DFT results

gamma-MoC [P-6m2] was studied in r2SCAN meta-GGA, where its (ρλ)_ab equals 16.00 10⁻¹⁶ Ω m² and its c-axis resistivity–mean free path product equals 20.21 10⁻¹⁶ Ω m².